With rev-vdW-DF2, we obtain for Al(CH3)2Cl on Al/Ni-terminated NiAl(110) with preadsorbed acac (2.4 nm⁻²) (1.64 nm² cell, acac: acetylacetonate) a shortest adsorbate-to-substrate Al–Ni bond distance of 2.46 Å, a shortest adsorbate-to-substrate Cl–Al bond distance of 2.40 Å, an Al–C bond length in the adsorbate of 1.99 Å and an Al–Cl bond length in the adsorbate of 2.46 Å. Calculations on an ordered monolayer of the sulfonic acid C10H5F17O3S (R-SO3H → RSO3* + H*, R = 1H,1H,2H,2H-perfluorodecyl, H* on a surface anion) on bare (001) surface of the monoclinic polymorph of HfO2 (packing density 1.9 molecules/nm², 1 per supercell) with BEEF-vdW on rev-vdW-DF2 geometries (remark: not checked against measurements; the surface may rebuild to a lower form; includes a rearrangement of the surface) yield an energy of reaction per attached molecule starting from the unfunctionalised substrate and the gas (negative if downhill) of -3.42 eV. Calculations on the scandium-tantalum pair (Sc_Hf–Ta_Hf) in HfZrO4 in Pc, monoclinic (polar orthorhombic phase, Hf and Zr in alternate (001) planes, charge -1, spin 1/2, about C1 symmetry, nucleus: Zr with 7 O at 2.04 to 2.26 Å, 3.44 Å from the atom with the most spin) with DD-PBE0 on HSE06 geometries (remark: hardly checked against measurements for such a metal; the isotropic part lacks core polarization) yield an axial hyperfine parameter b of ⁹¹Zr (defined by A∥ = a + 2b) of -0.50 MHz. With transition-state theory on RPBE//r2SCAN+rVV10, we obtain for the etch step NF3(g) → F (on 1 Mg) + NF2 (on 3 Mg and 1 O), with the surface's O-Mg and Mg-O parted (NF3 breaking its N-F bond) on bare MgO(100) (1.41 nm² cell) (remark: not checked against measurements) a log10 reaction rate (s⁻¹ per free site, from gas, 1 Torr, 25 °C) of -19.1, a log10 reaction rate (s⁻¹ per free site, from gas, 1 Torr, 250 °C) of -9.9 and a log10 reaction rate (s⁻¹ per free site, from gas, 1 Torr, 600 °C) of -4.8. Calculations on the etch step (*O)3Si(OH) + HF(g) + NH3(g) → (*O)3SiF + H2O(g) + NH3(g) (HF replacing OH, with NH3 as the proton's relay) on amorphous SiO2 terminated with free OH groups at 1.4 per nm² (Si site, reactant r(Si-O) = 1.62, 1.63, 1.65, 1.66 Å, rupture of the 1.62 Å bond, A_cell = 1.45 nm²) with r2SCAN+rVV10 (remark: not checked against measurements; one patch of a glass that a learned potential made; one site of one small amorphous model; the surface is metastable, as it has a lower form) yield a pre-reaction coadsorption energy of the two molecules (negative values indicate binding) of -1.51 eV, an energy of reaction for infinitely separated reactants and products of -0.40 eV, a ΔE (separated reactants → adsorbed products) of -0.99 eV and an energy required to desorb both gaseous products of 0.60 eV. Calculations on gaseous IrO2(OH)2 (name: dihydroxodioxoiridium) with G0W0@ωB97X-D3(BJ)//ωB97X-D3(BJ) (remark: not checked against measurements) yield an ionisation energy of occupied level 7, counted from the highest, degenerate levels grouped of 13.5 eV, an ionisation energy of occupied level 8, counted from the highest, degenerate levels grouped of 13.9 eV, an ionisation energy of occupied level 9, counted from the highest, degenerate levels grouped of 14.5 eV, an ionisation energy of occupied level 10, counted from the highest, degenerate levels grouped of 15.3 eV, an ionisation energy of occupied level 11, counted from the highest, degenerate levels grouped of 15.8 eV and an ionisation energy of occupied level 12, counted from the highest, degenerate levels grouped of 16.3 eV. With PBE0-D3(BJ)/SMD//B3LYP-D4, we obtain for aqueous-phase Si–N bond breaking by HF in silicon nitride modeled by the Si(NH2)3-NH2 cluster (1 M etchant, no further explicit water, associative path) (remark: this method missed its lab check; the change with temperature is unreliable; ωB97M-V's Si-N barriers are far below those from measured etch rates) a log10(k_Eyring/s⁻¹) per bond at 80 °C with 1 mol/L etchant of 6.4. Calculations on a substitutional rhenium impurity at the gallium site (Re_Ga) in β-Ga2O3 in C2/m, monoclinic (6-coordinate Ga site, mean Ga–O bond length 2.00 Å, spin-only moments 0 μB (charge +4) and 1 μB (charge +3), charge +4 in a higher-lying local minimum) with r2SCAN (remark: one charge would lose its carrier to a band; such barriers missed their lab check, and real ones can be far lower) yield an Eb (Marcus), electron capture, q = +4 of 1.48 eV. Calculations on the boron-iron pair (B_Ga–Fe_Ga) in α-GaN (spin state with total moment 4 μB for defect charge +1 and 5 μB for defect charge 0) with HISS + one-dimensional multiphonon theory with HSE06 coupling (remark: may be a broken-symmetry spin state; the carrier changes its orbital on the way; from an extrapolated curve; such values missed their lab check badly, and real capture can be far faster) yield a direct NMP hole capture cross section, 300 K, charge state 0 of 3e-17 cm². Calculations on the gallium-nitrogen pair (Ga_Ge–N_Ge) in Ge-I (at the measured lattice, charge -1, spin 1/2, about C3v symmetry, nucleus: Ge with 4 Ge at 2.45 to 2.47 Å, 6.36 Å from the atom with the most spin, mean of 6 alike) with r2SCAN on HSE06 geometries (remark: the cell is far too small for this state; sensitive to the k-mesh) yield a site spin magnetisation (Voronoi-cell integration) of 0.013 electrons. Calculations on F on O's site next to a vacancy of O in alpha-Al2O3 in R-3c (net spin 1 μB at charge 0 and 0 μB at charge -1) with r2SCAN yield a configuration coordinate displacement ΔQ for the 0/-1 transition of 1.50 amu^½ Å and a maximum atomic displacement between charge states 0 and -1 of 0.16 Å. Calculations on gaseous Mg(NH2)(NHtBu) (name: amido(tert-butylamido)magnesium) with ωB97X-D3(BJ) yield a ZPE correction of 4.405 eV. Calculations on the nitrogen-titanium pair (N_O–Ti_Zr) in monoclinic ZrO2 (charge +4, at a 3-fold site of O, C1 symmetry, local vibrational mode: the 2nd highest of 2, an asymmetric O-N-O stretch) with r2SCAN yield a proportion of the vibrational mode's kinetic energy localised on the nitrogen of the defect of 0.61, a modal KE fraction (O neighbour, 1.39 Å from defect N) of 0.23 and a modal KE fraction (O neighbour, 1.34 Å from defect N) of 0.11. With r2SCAN+rVV10, we obtain for perovskite CaTiO3:Na,F (1 Na_Ca + 1 F_O per 8 f.u.) (Pm-symmetry configuration, lowest in energy of those found, stress σ = 0) (remark: not checked against measurements) an average distance from Ca to its bonded neighbors of 2.460 Å, a min. Ca bond length of 2.298 Å, an ECoN(Ca) of 7.7, a Δr_max(Ca) from the ideal site of 0.35 Å, an average distance from Na to its bonded neighbors of 2.462 Å and a min. Na bond length of 2.235 Å. Calculations on a Ga atom (bonded to 4 O at 1.82 to 1.88 Å) in non-crystalline Ga-Zn oxide of metal composition Ga:Zn = 5:1 (defect-free, melt-quenched sample 7) with r2SCAN with semicore states (remark: such values missed their lab check; a learned potential made the glass) yield a quadrupole interaction constant C_Q of the ⁷¹Ga nucleus of 16.0 MHz. With r2SCAN+rVV10 with PBEsol's Born charges and ε∞, we obtain for perovskite-phase CaTiO3 with 1 tungsten substituted for titanium and 1 calcium vacancy for every 8 formula units (lowest-energy config. found, stress = 0, SG P1, pseudocubic a ≤ b ≤ c, single domain, 0 K, const. strain) (remark: this method missed its lab check; the perovskite cell's tilts and polarity may come from its cation order; the cell is polar, so this may be a frozen ferroelectric's response; r2SCAN+rVV10 overestimates undoped CaTiO3's permittivity) an εr along b between E = −1 and +1 MV/cm of 153, an induced polarisation along the b axis at 1 MV/cm, in the stiffer sense of 8.89 μC cm⁻², a stored energy density at 1 MV/cm along the b axis for the stiffer field polarity of 3.96 J/cm³, a P_ind along b at 1 MV/cm (softer field polarity) of 18.02 μC cm⁻² and a stored energy density U under an electric field of 1 MV/cm in the more polarizable sense along b of 8.72 J/cm³. Calculations on an interstitial gold atom (Au_i) in cubic GaAs (ground-state configuration in each charge state) with HSE06 yield a lowest principal value of the elastic dipole tensor for q = +1, EF = E_VBM (positive = expansive) of 8.6 eV, an intermediate principal double-force moment of the defect (elastic dipole, positive = expansive), charge +1, Fermi level at the top of the valence band of 11.0 eV and a largest eigenvalue of the defect force-dipole tensor at charge +1, with the Fermi level at the valence band edge (positive when the defect expands the lattice) of 11.0 eV. With LAK on r2SCAN geometries, we obtain for a Ga atom (bonded to 4 O; 3.64 Å from the defect) at interstitial H (charge +1; as a hydroxyl; nearest metals Zn at 2.3 Å, Zn at 2.4 Å, Zn at 2.5 Å, Zn at 2.6 Å and In at 2.8 Å) in amorphous In-Ga-Zn-O (In:Ga:Zn = 1:3:6) (remark: such values missed their lab check; a learned potential made the glass; includes a lasting rearrangement of the glass) a quadrupole interaction constant C_Q of the ⁷¹Ga nucleus of 18.4 MHz. Calculations on an O atom (bonded to 1 Ga and 2 Zn; 2.98 Å from the defect) at an O vacancy holding one H (charge -1; as H on metal; the missing O was bonded to 1 Ga and 3 Zn; nearest metals Ga at 1.6 Å, Zn at 1.8 Å, Zn at 2.1 Å, Zn at 2.7 Å and Ga at 3.2 Å) in non-crystalline Ga-Zn oxide of metal composition Ga:Zn = 1:5 with HSE06 on r2SCAN geometries (remark: such values missed their lab check; a learned potential made the glass; metals trap two of the electrons, and in HSE06 such forms are almost never as stable as charge +1) yield a C_Q(¹⁷O) of 4.99 MHz. Calculations on the Cl-O pair (Cl on Rh's site and interstitial O) in Rh in Fm-3m (108-site supercell) with RPBE on rescaled r2SCAN geometries (remark: not checked against measurements; the interaction reaches far, so further shells and periodic images may matter) yield a binding energy of the lowest-energy configuration found (positive = attractive) of 1.002 eV. With HSE06, we obtain for Ga_Si near the Si3N4/GaN polar-face interfaces (2.8 Å into the amorphous Si3N4 from interface 2, the N face, (000-1), of GaN against Si3N4, at a site bonded to 4 N) (remark: one site in one model) a net spin polarization N↑ − N↓ in charge state -1 of 0.00 Bohr magnetons, a d_min of the Ga atom (bond to N, q = -1) of 1.875 Å and an IAO atomic charge of Ga for the defect in charge state -1 of 0.85 e. With r2SCAN, we obtain for interstitial C next to a vacancy of Si in NbSi2 in P6222 a relaxation volume V_rel calculated with a supercell of 243 lattice sites of -0.8 Å^3, a separation between the defect atom and its nearest Si neighbour of 1.91 Å, a distance from the C defect atom to the center of the vacant site of 1.77 Å and a QTAIM charge of the C defect atom of -2.48 e. With RPBE//rev-vdW-DF2, we obtain for the reaction Al(CH3CH(CH2)CH3)3* → Al(CH3CH(CH2)CH3)2* + CH3CH(CH2)CH3* on Al-terminated RuAl(100) precovered with 1.9 tmm per nm² (1.61 nm² cell, tmm: trimethylenemethane) (remark: any barrier to entering the layer is left out) a transition-state energy relative to the gas-phase reactant of 2.18 eV. With HSE06, we obtain for a Si vacancy with added H near the interface of pseudomorphic Si0.75Ge0.25 on Si(001) (3.4 Å into the Si from interface 1) (remark: one site in one model; a nearby site is lower; a lower state of another sort isn't counted; not checked against measurements) a passivation reaction energy Er (products minus reactants) using H2 molecules as the reference, with the Fermi level halfway between the Si0.75Ge0.25 band edges of -0.80 eV.